First-principles data

(001)-oriented farringtonite-type Co3(PO4)2 surface in P2_1/c, terminated by a half-occupied layer of Co, with O beneath, from the bulk band edges
functional: r²SCAN+U
electron affinity: 3.31 eV

(10-10)-oriented rhombohedral AlF3 surface, F-terminated, with AlF beneath, from the bulk band edges
functional: r2SCAN
electron affinity: 2.84 eV

(010)-oriented TaVO4 surface in P2/c, terminated by 2 O, with V beneath, from the bulk band edges
functional: r²SCAN+U
electron affinity: 4.14 eV

Ga3AlN4 in Cm, (10-1) surface, ending in Ga2N2 over GaAlN2, from the bulk band edges
functional: r2SCAN
electron affinity: 3.12 eV

(100)-oriented ordered ZnSe0.2S0.8 surface in I-4m2, Zn5SeS4-terminated, with Zn5SeS4 beneath, from the bulk band edges
functional: r2SCAN
electron affinity: 3.75 eV

(100)-oriented BaZnGeSe4 surface in Ama2, terminated by a half-occupied layer of Ba, with Se beneath, from the bulk band edges
functional: r²SCAN+rVV10
electron affinity: 2.45 eV

SrZnPF in P4/nmm, (100) surface, ending in SrZnPF over SrZnPF, from the bulk band edges
functional: HSE06
electron affinity: 2.36 eV

Ge4Te3S in P2/c, (010) surface, ending in Te over Te and 2 Ge, from the bulk band edges
functional: r²SCAN+rVV10
electron affinity: 4.04 eV

(111)-oriented AlCr5Se8 surface in F-43m, terminated by a half-occupied layer of Cr, with Cr and 4 Se beneath, from the bulk band edges
functional: r2SCAN
electron affinity: 4.57 eV

(110)-oriented ordered Mg0.75Zn0.25Te surface in P-43m, MgZnTe2-terminated, with Mg2Te2 beneath, from the bulk band edges
functional: r²SCAN+rVV10
electron affinity: 3.63 eV

(001)-oriented C12H36AgBiI12N4 surface in P-1, I-terminated, with I and H beneath, from the bulk band edges
functional: HSE06
electron affinity: 3.24 eV

(100)-oriented BaHo2PdO5 surface in P4/mbm, Ho-terminated, with 2 O beneath, from the bulk band edges
functional: r2SCAN
remark: 4f levels left out
electron affinity: 0.62 eV